DFT results

Q: What does r2SCAN+rVV10 give for monoclinic Sr$_{6}$As$_{3}$N (space group P2$_{1}$/c)?
A: The formation energy per atom is -1.18 eV per atom.

Q: What does DFT (r2SCAN) give for Mn2FeCo (space group F-43m)?
A: The formation energy per atom is 0.04 eV per atom.

Q: What does r2SCAN+rVV10 give for monoclinic SnBiP (space group C2/m)?
A: The formation energy per atom is 0.06 eV per atom.

Q: What does DFT (r2SCAN) give for tetragonal TiNb$_{2}$Ru$_{5}$B$_{2}$ (space group P4/mbm)?
A: The formation energy per atom is -0.62 eV per atom.

Task: estimate the r2SCAN+rVV10 result for orthorhombic Sr$_{3}$SnBi$_{4}$ (space group Pmn2$_{1}$).
Answer: formation energy per atom -0.69 eV per atom

Task: estimate the DFT (r2SCAN) result for monoclinic Mg$_{8}$Pd$_{2}$Ag (space group Cm).
Answer: formation energy per atom -0.32 eV per atom

Q: What does r2SCAN+rVV10 give for orthorhombic Au$_{2}$SiS$_{3}$ (space group Pnnm)?
A: The formation energy per atom is -0.35 eV per atom.

Q: What does r2SCAN+rVV10 give for monoclinic KNaWS$_{4}$ (space group P2$_{1}$/m)?
A: The formation energy per atom is -1.05 eV per atom.

Task: estimate the DFT (r2SCAN) result for Pt6WV (space group P-6m2, No. 187).
Answer: formation energy per atom -0.38 eV per atom

Task: estimate the DFT (r2SCAN) result for trigonal Li$_{3}$TbBi$_{2}$ (space group P$\bar{3}$m1).
Answer: formation energy per atom -0.81 eV per atom

Q: What does DFT (r2SCAN) give for tetragonal Y$_{2}$MgRh$_{4}$P$_{3}$ (space group P$\bar{4}$m2)?
A: The formation energy per atom is -1.12 eV per atom.

Task: estimate the DFT (r2SCAN) result for tetragonal SrNi$_{2}$S$_{3}$ (space group P4$_{1}$2$_{1}$2).
Answer: formation energy per atom -1.06 eV per atom

Task: estimate the r2SCAN+rVV10 result for orthorhombic Ac$_{4}$IrBr$_{5}$ (space group Immm).
Answer: formation energy per atom -1.76 eV per atom

Q: What does DFT (r2SCAN) give for orthorhombic Ag$_{2}$Ga (space group Cmc2$_{1}$)?
A: The formation energy per atom is -0.01 eV per atom.

Q: What does DFT (r2SCAN) give for Sc4Pd2ZnAl (space group R-3m)?
A: The formation energy per atom is -0.65 eV per atom.

Task: estimate the DFT (r2SCAN) result for monoclinic Ba$_{4}$Au$_{3}$ (space group C2/m).
Answer: formation energy per atom -0.67 eV per atom

Q: What does r2SCAN+rVV10 give for monoclinic C$_{4}$H$_{8}$CuN$_{2}$O$_{6}$ (space group P2$_{1}$/c)?
A: The formation energy per atom is -0.70 eV per atom.

Q: What does DFT (r2SCAN) give for tetragonal La$_{2}$YGaN (space group P4/mmm)?
A: The formation energy per atom is -0.97 eV per atom.

Task: estimate the DFT (r2SCAN) result for tetragonal Sr$_{2}$Rh$_{4}$ZnSn$_{3}$ (space group P$\bar{4}$m2).
Answer: formation energy per atom -0.64 eV per atom

Q: What does DFT (r2SCAN) give for rhombohedral MgAu$_{4}$ZnAl$_{2}$ (space group R$\bar{3}$m)?
A: The formation energy per atom is -0.37 eV per atom.

Q: What does r2SCAN+U+rVV10 give for KCaNiCl6 (space group C2)?
A: The formation energy per atom is -1.65 eV per atom.

Q: What does DFT (r2SCAN) give for tetragonal Fe$_{5}$ZnAl$_{2}$ (space group I4/mmm)?
A: The formation energy per atom is -0.06 eV per atom.

Q: What does DFT (r2SCAN) give for orthorhombic AgMnTaS$_{4}$ (space group Imma)?
A: The formation energy per atom is -0.87 eV per atom.

Q: What does DFT (r2SCAN) give for cubic HgGa$_{2}$O$_{4}$ (space group Fd$\bar{3}$m)?
A: The formation energy per atom is -1.56 eV per atom.